Computed values

Task: estimate the WC result for PbSiO4 in Cmmm.
Answer: computed band gap 0.0 eV

Task: estimate the PBE result for Cr3KO8 in C2/m (+1% uniaxial strain along [001]) (remark: doubtful).
Answer: hole mass (harmonic mean over directions) 2.571 m_e

Q: What does PBEsol give for GaOsSr2O6 in Fm-3m (remark: not the ground state)?
A: The formation energy is -2.1 eV per atom.

Task: estimate the PBEsol result for Li2GeWO6 in P4/m.
Answer: shear modulus (Hill average) 113.1 GPa, Young's modulus (Hill average) 278.0 GPa, elastic constant C11 279.8 GPa, elastic constant C12 112.2 GPa and elastic constant C13 75.80 GPa

Task: estimate the WC result for ZnCdSSe in R3m.
Answer: hole mass (harmonic mean over directions) 0.234 m_e

Task: estimate the PET-OMAD-S (machine-learned potential) result for MoCaPb2O6 in Fm-3m (remark: without LO-TO splitting).
Answer: highest zone-center phonon 824 cm⁻¹

Q: What does HSE03 give for a sheet of AsSbSe2Te?
A: The computed smallest direct gap is 0.969 eV.

Q: What does PBE give for AuCrSe2 in P-3m1?
A: The volume is 20 Å³ per atom.

Task: estimate the PET-OMat-S (machine-learned potential) result for Nb7MoN8 in P2/m.
Answer: volume 11 Å³ per atom

Q: What does MACE-MPA-0 (machine-learned potential) give for CuAg2Co5 in P3m1 (-0.75% biaxial strain in the (0001) plane)?
A: The volume is 13 Å³ per atom.

Task: estimate the r2SCAN result for LaYIn2O6 in P3m1.
Answer: lattice constant a 3.657 Å, lattice constant c 11.73 Å, density 6.764 g/cm³, mean distance to the nearest neighbour 2.268 Å, shortest distance from O to its first shell of neighbours 2.164 Å and longest distance from O to its first shell of neighbours 3.154 Å

Task: estimate the PBE result for Pd2EuAs2 in P4/mmm.
Answer: volume 20 Å³ per atom

Task: estimate the r2SCAN result for RuTiPb2O6 in Pmm2 (-1.6% biaxial strain in the (001) plane).
Answer: magnetic moment 0.2 μB per atom

Task: estimate the PBE result for Pd2Te2SeS in P3m1 (P3m1 order with 12% unlike pairs) (remark: doubtful: it includes the strain energy of another functional's geometry).
Answer: energy relative to the P3m1 order with 50% unlike pairs 19.18 meV/atom

Q: What does PBEsol0 give for wurtzite AlAs in P6_3mc (on the lattice of GaAs)?
A: The computed band gap is 3.0 eV.
As measured, unstrained AlAs (zincblende, F-43m) has a band gap of 2.15 eV (298 K).

Task: estimate the vdW-DF-cx result for W3MoS8 in P-6m2 (-1.5% biaxial strain in the (0001) plane).
Answer: energy relative to the unstrained cell 7.625 meV/atom and mean in-plane stress, positive in tension -4.729 GPa